Computed values

| Formula | Space group | System | Theory | Remark | Result |
|---|---|---|---|---|---|
| delta-HfN | - | - | PBEsol + Boltzmann transport | the same calculation in r2SCAN missed its lab check | phonon-limited electrical resistivity at 295 K 10.7 μΩ·cm; phonon-limited electrical resistivity at 373 K 14.3 μΩ·cm; phonon-limited electrical resistivity at 673 K 27.7 μΩ·cm |
| fluorite-type NbH2 | Fm-3m | - | RPBE + Boltzmann transport with electron-phonon scattering | the same calculation in r2SCAN missed its lab check | phonon-limited electrical resistivity at 295 K 12.5 μΩ·cm; carrier mean free path of the electrons at 295 K, as the ρλ product over the electron-phonon resistivity 6.62 nm |
| LuTl3 | Pm-3m | - | RPBE + Boltzmann transport with electron-phonon scattering | the same calculation in r2SCAN missed its lab check | phonon-limited electrical resistivity at 295 K 23.3 μΩ·cm; carrier mean free path of the electrons at 295 K, as the ρλ product over the electron-phonon resistivity 4.50 nm |
| MgAl2 | I41/amd | - | RPBE + Boltzmann transport | the same calculation in r2SCAN missed its lab check | phonon-limited electrical resistivity along a at 295 K 6.23 μΩ·cm; ρph along the c axis at 295 K 7.08 μΩ·cm; phonon-limited electrical resistivity at 295 K, averaged over directions 6.49 μΩ·cm |
| LiPtGa2 | Fm-3m | - | r²SCAN + Boltzmann transport | this method missed its lab check | phonon-limited electrical resistivity at 295 K 10.6 μΩ·cm; phonon-limited electrical resistivity at 373 K 13.6 μΩ·cm; phonon-limited electrical resistivity at 673 K 25.0 μΩ·cm |
| Zr2Ga | I4/mcm | - | r²SCAN + Boltzmann transport with electron-phonon scattering | this method missed its lab check | phonon-limited electrical resistivity along a at 295 K 47.9 μΩ·cm; ρph along the c axis at 295 K 25.2 μΩ·cm; phonon-limited resistivity 3/Tr(σ) at 295 K 36.8 μΩ·cm; carrier mean free path of the electrons at 295 K, as the ρλ product over the electron-phonon resistivity 3.26 nm |
| ScNiGa2 | Cmcm | lattice constants a < c < b | r²SCAN + Boltzmann transport with electron-phonon scattering | this method missed its lab check | phonon-limited electrical resistivity along a at 295 K 14.0 μΩ·cm; b-axis phonon-limited resistivity at 295 K 22.8 μΩ·cm; ρph along the c axis at 295 K 24.9 μΩ·cm; phonon-limited resistivity 3/Tr(σ) at 295 K 19.3 μΩ·cm; carrier mean free path of the electrons at 295 K, as the ρλ product over the electron-phonon resistivity 8.04 nm |
| CaIn | Pm-3m | - | PBEsol + Boltzmann transport with electron-phonon scattering | the same calculation in r2SCAN missed its lab check; the lattice has imaginary phonons at 295 K in one or more functionals; the phonons aren't converged | phonon-limited electrical resistivity at 295 K 20.0 μΩ·cm; carrier mean free path of the electrons at 295 K, as the ρλ product over the electron-phonon resistivity 6.03 nm |